Calculated properties

Crystal; System; Functional; Remark; Specific resistance added to the clean boundary's [fΩ m²]; Specific resistance [fΩ m²]; Mean electron reflection probability [%]; Landauer conductance per area [×10¹⁵ S/m²]
N at the Σ9 (114)[1-10] symmetric tilt grain boundary in bcc W; interstitial, 1.17 solute atoms per nm²; LAK + Landauer transport; "the same calculation in r2SCAN missed its lab check on pure metals' clean boundaries; may not be converged"; -0.010; 1.54; 54.1; 0.3520
Co-doped (21-31) twin boundary in hcp Ru; sitting substitutionally on Ru positions, solute excess counted as 3.21 solute atoms per nm²; r2SCAN + Landauer transport; "this method missed its lab check on pure metals' clean boundaries; what a magnetic solute adds depends strongly on the functional; the functionals differ on the solute's moment; may not be converged"; 0.023; 0.790; 54.5; 0.6896
H at the Σ11 (332)[1-10] symmetric tilt grain boundary in fcc Cu; interstitial, 3.34 solute atoms per nm²; r2SCAN + Landauer transport; "this method missed its lab check on pure metals' clean boundaries; may not be converged"; 0.077; 0.259; 22.5; 0.8697
Mg substituting for Sc at the Σ11 (113)[1-10] symmetric tilt grain boundary in L12 Al3Sc; 1.81 solute atoms per nm²; LAK + Landauer transport; "the same calculation in r2SCAN missed its lab check on pure metals' clean boundaries; may not be converged"; -0.17; 1.61; 47.8; 0.2977
Sn at the Σ3 (111)[1-10] symmetric tilt grain boundary (coherent twin) in fcc Rh; substituting for Rh, 5.33 solute atoms per nm²; r2SCAN + Landauer transport; "this method missed its lab check on pure metals' clean boundaries; the solute hardly binds there; the solute's site lies off the boundary plane; may not be converged"; 0.309; 0.383; 46.0; 1.201
S substituting for Si at the (101) twin boundary in C54 TiSi2; 2.49 solute atoms per nm², with a the shortest axis and c the longest; LAK + Landauer transport; "the same calculation in r2SCAN missed its lab check on pure metals' clean boundaries; the solute hardly binds there; the solute's site lies off the boundary plane; may not be converged"; 0.414; 1.38; 47.1; 0.3418
Mg at the Σ3 (112)[1-10] symmetric tilt grain boundary in fcc Ir; substituting for Ir, 1.38 solute atoms per nm²; PBEsol + Landauer transport; "the same calculation in r2SCAN missed its lab check on pure metals' clean boundaries; may not be converged"; 0.11; 0.673; 57.5; 0.8547
Σ3 (111)[1-10] symmetric tilt grain boundary of CsCl-structured RuAl with substitutional Mg on Ru sites; solute concentration per unit boundary area: 1.62 nm⁻²; PBEsol + Landauer transport; "the same calculation in r2SCAN missed its lab check on pure metals' clean boundaries; may not be converged"; 0.090; 1.59; 68.7; 0.4322
Mn at the Σ17 [001] (530) STGB in Mo (bcc); sitting substitutionally on Mo positions, solute excess counted as 1.15 solute atoms per nm²; PBEsol + Landauer transport; "the same calculation in r2SCAN missed its lab check on pure metals' clean boundaries; what a magnetic solute adds depends strongly on the functional; the functionals differ on the solute's moment; may not be converged"; -0.033; 0.778; 49.0; 0.6299
Ti on the Si site at the (111) twin boundary in MnP-type NiSi; solute concentration per unit boundary area: 0.88 nm⁻²; LAK + Landauer transport; "the same calculation in r2SCAN missed its lab check on pure metals' clean boundaries; may not be converged"; 0.1; 1.72; 51.1; 0.2967
fluorine at a Σ5 coincidence-site-lattice symmetric tilt boundary in fcc Al, (310) plane and [001] tilt axis; sitting substitutionally on Al positions, solute excess counted as 3.96 solute atoms per nm²; r2SCAN + Landauer transport; "this method missed its lab check on pure metals' clean boundaries; the solute changed the boundary's structure; may not be converged"; 0.46; 0.806; 53.7; 0.6659
Σ9 (221) symmetric tilt grain boundary about the [1-10] axis in CsCl-type NiAl with Ru in place of Al; solute concentration per unit boundary area: 1.35 nm⁻²; LAK + Landauer transport; "the same calculation in r2SCAN missed its lab check on pure metals' clean boundaries; a lower structure may exist; may not be converged"; 0.12; 1.30; 57.9; 0.4451
Mo occupying the Al site at the (211) twin boundary in θ-CuAl2; solute concentration per unit boundary area: 1.36 nm⁻²; PBEsol + Landauer transport; "the same calculation in r2SCAN missed its lab check on pure metals' clean boundaries; may include another fault beside the boundary; may not be converged"; 0.108; 0.975; 49.1; 0.5032